First-principles data

Sc₇In₈HfSe₁₆ (C2/m, monoclinic) by HSEsol → net magnetic moment μ 0.00 μ_B/atom
Hg₃TeS₂ (Cc, monoclinic) by r2SCAN meta-GGA → net magnetic moment μ 0.00 μ_B/atom
Ti2VO4 (Fdd2) by r2SCAN+U+rVV10 → net magnetic moment μ 0.14 μ_B/atom
YNi2Si (Pnma) by DFT (PBEsol) → net magnetic moment μ 0.00 μ_B/atom
Co₅Si₂B (I4/mcm, tetragonal) by r2SCAN meta-GGA → net magnetic moment μ 0.65 μ_B/atom
Cs2Zn3GeSb4 (C222) by r2SCAN meta-GGA → net magnetic moment μ 0.00 μ_B/atom
La₂C (R3̄m, rhombohedral) by DFT (PBEsol) → net magnetic moment μ 0.00 μ_B/atom
Mo₅Te₂Se₆ (Cmce, orthorhombic) by r2SCAN+D4 → net magnetic moment μ 0.46 μ_B/atom
antiperovskite Yb₃PbO by r2SCAN meta-GGA → net magnetic moment μ 0.00 μ_B/atom
Zn₁₅Ge₁₆BiP₃₂ (I4̄, tetragonal) by r2SCAN meta-GGA → net magnetic moment μ 0.00 μ_B/atom
LiTl₂Er₂W₄O₁₆ (P1, triclinic) by r2SCAN+U (remark: 4f moments left out; the magnetic order is undecided) → net magnetic moment μ 0.04 μ_B/atom
Pt3Sb2 (Ibam) by r2SCAN meta-GGA → net magnetic moment μ 0.00 μ_B/atom
Pb₇GaTi₈O₂₄ (P4mm, tetragonal) by r2SCAN meta-GGA → net magnetic moment μ 0.00 μ_B/atom
InAlAs₂ (R3m, rhombohedral) by HSE06+D3 → net magnetic moment μ 0.00 μ_B/atom
Ag₂CuSbTe₄ (I4̄, tetragonal) by r2SCAN meta-GGA → net magnetic moment μ 0.00 μ_B/atom
elpasolite Cs₂NaScBr₆ by r2SCAN+rVV10 → net magnetic moment μ 0.00 μ_B/atom
LaCo₂Ga₅ (Immm, orthorhombic) by r2SCAN meta-GGA (remark: the magnetic order is undecided) → net magnetic moment μ 0.00 μ_B/atom
Cs₂HfF₆ (P3̄m1, trigonal) by r2SCAN+rVV10 → net magnetic moment μ 0.00 μ_B/atom
MgZr₂Cu (P4/mmm, tetragonal) by revTPSS → net magnetic moment μ 0.00 μ_B/atom
Hf₂Pd₂Au (Cmcm, orthorhombic) by r2SCAN meta-GGA → net magnetic moment μ 0.00 μ_B/atom
SnGeO₄ (Cmmm, orthorhombic) by HSE06 hybrid DFT → net magnetic moment μ 0.00 μ_B/atom
SiS₂ (P4₂/nmc, tetragonal) by HSE06+D3 → net magnetic moment μ 0.00 μ_B/atom
Ni₄FeS₄ (I4̄2m, tetragonal) by r2SCAN meta-GGA → net magnetic moment μ 0.01 μ_B/atom
Zr₂Ti₂N₃ (C2/m, monoclinic) by r2SCAN meta-GGA → net magnetic moment μ 0.00 μ_B/atom